Computed values

formula; space group; method; formation energy [eV/atom]; experiment
double perovskite Ca2AlNbO6; -; BLYP; -3.15; -
yttrium monoaluminate; Pnma, #62; revTPSS; -3.42; formation enthalpy = -1813.4 kJ/mol, or -3.7589 eV/atom (perovskite, 298 K)